compound	space group	case	theory	N(E) within ~0.4 eV of EF [states/eV per atom]
CaCu2Ga3	P6/mmm	neutral vacancy on the copper sublattice (VCu), supercell of 36 atoms	HSE06 hybrid DFT	0.232
Zn3Al	I4/mmm	-	MS0	0.310